Computed values

Crystal, Symmetry, Case, Theory, Remark, Result
B4Ca5N6Ni2, P-4m2, non-spin-polarized, PBE, -, V/N 13.8 Å³ per atom
CrF3Fe2O3, R-3, element: Fe, r2SCAN+U+V (U and V by linear response), -, largest magnetic moment on any atom calculated with r2SCAN+U+V 4.05 Bohr magnetons
AsLiMn2O6, R3, -, r2SCAN+U, -, density 5.08 g/cm^3; signed distance to the hull of all other phases (positive above) 156 meV per atom
F6LiNaNi2, R3, -, r2SCAN+U, -, magnetic moment 0.00 μ_B/atom
HfKLuO6Pt, R3, -, r2SCAN+rVV10, -, density 9.06 g/cm^3; signed distance to the hull of all other phases (positive above) 140 meV per atom; E_coh 6.08 eV per atom
Lu7Ru2Te2, Imm2, -, r²SCAN, -, maximum atomic magnetic moment μ_max 0.18 Bohr magnetons; magnetization 0.04 T; magnitude of the spin polarization at the Fermi level 16 %; energy gain of the FM state over the most stable alternative spin configuration 0.0 meV per magnetic atom
AlSiCN, P3m1, -, HSE06, -, calculated E_gap 4.41 eV
Ge6Mn6Ti, Immm, -, PBE, -, density 7.44 g/cm^3; signed distance to the hull of all other phases (positive above) 17 meV per atom; E_coh 4.15 eV per atom; Fermi-level density of states 0.45 per eV per atom
Fe4Si2Y, Pnnm, -, r²SCAN, -, maximum atomic magnetic moment μ_max 2.58 Bohr magnetons; magnetization 1.07 T; magnitude of the spin polarization at the Fermi level 24 %; energy gain of the FM state over the most stable alternative spin configuration 8 meV per magnetic atom
FeO16PbU6, Fm-3m, -, r2SCAN+U+rVV10, the magnetic order is undecided, maximum atomic magnetic moment μ_max 3.64 Bohr magnetons; magnetization 0.15 T; magnitude of the spin polarization at the Fermi level 100 %; energy gain of the FM state over the most stable alternative spin configuration -4 meV per magnetic atom
IrPSi, Pmn21, -, r²SCAN, -, heat of formation -0.64 eV per atom
Ruddlesden-Popper Sr2ZrO4, I4/mmm, -, r²SCAN, -, density 5.07 g/cm^3; signed distance to the hull of all other phases (positive above) 34 meV per atom; E_coh 6.33 eV per atom